Computed values

We ran r2SCAN+rVV10//rev-vdW-DF2 on the reaction Mo(C6H6)2* + O* → Mo(C6H6)* + cyclo[CH(O)CHCHCHCHCH]* on Mo(110) (remark: the same calculation in rev-vdW-DF2 missed its lab check; the path may rise further; only an estimate, as no saddle converged) and found that its barrier height from the separately adsorbed reactants is 1.23 eV.